Simulation summary

Calculations on the (01-12) surface of Mg2Ni3Si [R-3m] (ending in half a plane of NiSi over Mg) with r²SCAN yield a specific surface energy of 1.9 J m⁻².
With r²SCAN, we obtain for the (001) facet of B1 La1 Mn2 Si2 [P4/mmm, No. 123] (terminated by half a plane of La over Si) a m_loc of the uppermost Mn sites of 2.69 μB.
Calculations on substitutional Cl on the O site in stetindite (CeSiO4) with r²SCAN with HSE06 band edges (remark: further charges may be stable) yield an emission linewidth at 300 K for hole capture by the 0 charge state of 0.49 eV.
Calculations on substitutional N on the Se site in ternary skutterudite Rh2Ge3Se3 [R-3, No. 148] (18f site at (0.05, 0.6, 0.6), most favorable growth conditions for the defect) with r²SCAN with HSE06 band edges yield a formation energy at the VBM for charge state 0 of 3.43 eV and a formation energy at the VBM for charge state -1 of 3.43 eV.
Calculations on N on O's site in CuBO2 [I-42d] with HSE yield a (0/-) CTL above the VBM of 1.29 eV and a (0/-) CTL below the CBM of 1.61 eV.
Calculations on substitutional Cl on the O site paired with substitutional Cu on the Zn site in O1 Zn1 with HSE (remark: shallow levels aren't counted) yield a highest stable charge state of 1 e and a minimum stable defect charge q of 0 e.
With HSE, we obtain for H at an interstitial site in Ba2 O1 Se1 [Pmn2_1, No. 31] a (+/-) CTL above the VBM of 2.17 eV and a (+/-) CTL below the CBM of 0.73 eV.
Calculations on the (31-3) facet of Al3 N4 Y1 [Cm, No. 8] (terminated by N over YAl3N2, from the bulk band edges) with r²SCAN yield an ionization potential of 4.4 eV.
Calculations on C4 F9 K1 O3 S1 [P-1, No. 2] with r²SCAN+rVV10 yield a layer exfoliation energy of 11.7 meV/Å^2, an exfoliation energy per atom of 9 meV atom⁻¹, an ionisation energy of the monolayer of 7.48 eV, an E_vac − E_CBM (monolayer) of 1.17 eV and a layer thickness between outermost atomic planes of 16.17 Å.
With r²SCAN, we obtain for the (111) surface of Ca3MnN3 [Cmcm] (ending in Ca over Ca and N, from the bulk band edges) an ionization potential of 2.9 eV.
Calculations on the (11-2) facet of N4 Sc1 Ti5 [C2/m, No. 12] (terminated by N4 Sc1 Ti5 over N4 Sc1 Ti5) with r²SCAN yield a surface relaxation Δz of the outer Sc atoms (relative to the slab center, outward positive) of 0.03 Å.
With r²SCAN, we obtain for NiNb3S6 [P6322] a net magnetization of 0.0 μB/atom.
Calculations on the (110) surface of type-I clathrate Si [Pm-3n] (ending in Si over Si and 2 Si, from the bulk band edges) with HSE yield an electron affinity of 4.0 eV. Measurements on Si (Fd-3m) find an electron affinity of 4.1 eV.
Calculations on substitutional C on the O site paired with substitutional Ga on the Si site in α-quartz SiO2 [P3_221, No. 154] with HSE (remark: C_O–Ga_Si(+3) can rearrange into a lower defect; C_O–Ga_Si(+3) may not be converged; C_O–Ga_Si can rearrange into a lower defect; the host may rearrange around C_O–Ga_Si(+3)) yield a total magnetic moment in charge state +3 of 0 μB.
With HSE, we obtain for the (100) surface of MnSn4Te5 [I4] (ending in SnTe over MnTe, from the bulk band edges) an electron affinity of 3.9 eV.
Calculations on the (11-1) facet of Au2 F8 Mg1 [C2/m, No. 12] (terminated by F over F, Au (out of AuF), F (out of AuF), F and Mg) with r²SCAN+rVV10 yield a calculated Eg(surface) of 2.09 eV.
Calculations on a Ge self-interstitial in clinopyroxene MgGeO3 [C2/c, No. 15] (in the growth limit that most favours this defect) with r²SCAN with HSE06 band edges (remark: further charges may be stable) yield a midgap formation energy of 4.29 eV.
With r²SCAN+U, we obtain for Mo2 O4 Zn1 [Fd-3m, No. 227] a calculated Eg^dir of 2.59 eV.
With r²SCAN+rVV10, we obtain for the (100) facet of n = 2 Ruddlesden–Popper Ba3Hf2S7 (terminated by Ba3Hf2S7 over Ba3Hf2S7) a specific surface energy of 0.7 J m⁻².
With r²SCAN with HSE06 band edges, we obtain for H at an interstitial site in B4 W1 Y1 [Pbam, No. 55] (in the growth limit that most favours this defect) a midgap formation energy of 1.58 eV.
Calculations on the (010) facet of C1 S2 Y4 [Cmmm, No. 65] (terminated by Y over 2 S) with r²SCAN yield a work function of 2.7 eV.
With r²SCAN, we obtain for the (100) facet of CsCl-type YAg (terminated by half a plane of Ag over Y) an azimuthally averaged tensile surface stress of 0.6 N/m.
With r²SCAN+rVV10 with HSE06 band edges, we obtain for Fe on In's site in In2Se3 [Cc] (site 4a at 0.03 0.26 0.5) a (0/-) CTL above the VBM of 1.08 eV and a (0/-) CTL below the CBM of 0.40 eV.
With r²SCAN, we obtain for the (110) surface of TiV3O9 [C2/c] (ending in V over O) a work function of 5.4 eV.
Calculations on substitutional As on the Ge site in Ge1 O6 Sb1 Sc1 [P4_2nm, No. 102] with r²SCAN with HSE06 band edges yield a number of unpaired electrons in the +1 charge state of 0.00, a number of unpaired electrons in the 0 charge state of 1 and a number of unpaired electrons in the -1 charge state of 0.00.
Calculations on substitutional Mg on the Li site in F5 Li1 Ti1 [C2/c, No. 15] with r²SCAN with HSE06 band edges (remark: further charges may be stable) yield a number of unpaired electrons in the +1 charge state of 0.00 and a number of unpaired electrons in the 0 charge state of 1.
With HSE, we obtain for substitutional N on the O site paired with substitutional N on the O site in rutile SnO2 [P4_2/mnm, No. 136] a (3+/2+) CTL above the VBM of 1.60 eV, a (3+/2+) CTL below the CBM of 1.24 eV, a (2+/0) CTL above the VBM of 1.96 eV, a (2+/0) CTL below the CBM of 0.88 eV, a (0/-) CTL above the VBM of 2.40 eV and a (0/-) CTL below the CBM of 0.44 eV.
Calculations on substitutional N on the O site in Ge1 O4 Sn1 [Cmmm, No. 65] (Wyck. 4h, x/a = 0.21, y/b = 0, z/c = 0.5) with r²SCAN with HSE06 band edges (remark: further charges may be stable) yield a number of unpaired electrons in the 0 charge state of 1 and a number of unpaired electrons in the -1 charge state of 0.00.
With r²SCAN with HSE06 band edges, we obtain for substitutional Mo on the vanadium site in brannerite-type MgV2O6 an emission linewidth at 300 K for hole capture by the 0 charge state of 0.48 eV.
With r²SCAN with HSE06 band edges, we obtain for Sb on Ge's site in MgGa2GeN4 [I-42m] (in the growth that favours it most) (remark: further charges may be stable) a midgap formation energy of 1.92 eV.
With DD-RSH-CAM, we obtain for Sn on In's site in In7GaO12 [C2/c] (site 4e at 0 0.71 0.25) a (+/0) CTL above the VBM of 3.73 eV and a (+/0) CTL below the CBM of 0.02 eV.
Calculations on the (110) facet of Co1 Ga1 Mn1 Rh1 [F-43m, No. 216] (terminated by Co1 Ga1 Mn1 Rh1 over Co1 Ga1 Mn1 Rh1) with r²SCAN yield a specific surface energy of 1.9 J m⁻².